Calculated properties

We ran r²SCAN+rVV10 on orthorhombic ZnAs and found that its formation energy from the elements is -0.19 eV per atom.
We ran r²SCAN+rVV10 on Sc2Se2S (space group Fddd) and found that its formation energy from the elements is -2.05 eV per atom.
We ran r²SCAN+rVV10 on monoclinic mercury indium antimonide Hg2InSb5 (space group Cm) and found that its formation energy from the elements is 0.14 eV per atom.
When orthorhombic RbAsO2 (space group Pbcm) is calculated with DFT-r2SCAN, the formation energy from the elements is -1.64 eV per atom.
We ran DFT-r2SCAN on tetragonal gallium molybdenum oxide Ga2MoO6 (space group P42/mnm) and found that its formation energy from the elements is -2.01 eV per atom.
We ran r²SCAN0 on rhombohedral lanthanum zinc titanium fluoride LaZn8Ti7F48 (space group R-3) and found that its formation energy from the elements is -3.35 eV per atom.
We ran DFT-r2SCAN on Ti4V7ReO28 (space group R3) and found that its formation energy from the elements is -2.65 eV per atom.
When monoclinic strontium magnesium uranium oxide Sr2MgUO6 (space group P21/c) is calculated with r²SCAN+rVV10, the formation energy from the elements is -3.35 eV per atom.
We ran r²SCAN+rVV10 on tetragonal copper aluminum selenide Cu3AlSe4 (space group I-42m) and found that its formation energy from the elements is -0.46 eV per atom.
We ran r²SCAN+rVV10 on orthorhombic lead hafnium sulfide PbHfS3 (space group Pnma) and found that its formation energy from the elements is -1.38 eV per atom.
When trigonal barium tin oxide BaSn3O4 (space group P-3) is calculated with DFT-r2SCAN, the formation energy from the elements is -1.69 eV per atom.
We ran r²SCANh on rhombohedral magnesium mercury oxide MgHgO2 (space group R-3m) and found that its formation energy from the elements is -1.68 eV per atom.
We ran r²SCAN+rVV10 on 2H-VSe2 (space group P63/mmc) and found that its formation energy from the elements is -0.85 eV per atom.
We ran optB86b-vdW on rhombohedral calcium arsenide Ca2As (space group R-3m) and found that its formation energy from the elements is -0.88 eV per atom.
We ran DFT-r2SCAN on Ba2Cu2HfSe5 (space group C2/m) and found that its formation energy from the elements is -1.50 eV per atom.
We ran DFT-r2SCAN on cubic silver cobalt telluride AgCo2Te4 (space group Fd-3m) and found that its formation energy from the elements is -0.14 eV per atom.
When orthorhombic yttrium bismuth sulfide Y6BiS4 (space group Cmcm) is calculated with r²SCAN+rVV10, the formation energy from the elements is -1.89 eV per atom.
When triclinic lithium tantalum tungsten oxide Li8Ta7WO24 (space group P1) is calculated with DFT-r2SCAN, the formation energy from the elements is -2.74 eV per atom.
When tetragonal thallium nickel sulfide TlNi2S2 (space group I4/mmm) is calculated with DFT-r2SCAN, the formation energy from the elements is -0.39 eV per atom.
We ran r²SCAN+D4 on Zn2SeS (space group P-4m2) and found that its formation energy from the elements is -0.91 eV per atom.
We ran r²SCAN+rVV10 on orthorhombic cesium zirconium selenide Cs2ZrSe3 (space group Cmcm) and found that its formation energy from the elements is -1.64 eV per atom.
We ran r²SCAN+rVV10 on rhombohedral tin oxide Sn2O3 (space group R-3) and found that its formation energy from the elements is -1.67 eV per atom.
We ran DFT-r2SCAN on orthorhombic intermetallic Ba6Ir (space group Pnma) and found that its formation energy from the elements is -0.19 eV per atom.
We ran DFT-r2SCAN on La2Au2O5(OH) (space group P1) and found that its formation energy from the elements is -1.96 eV per atom.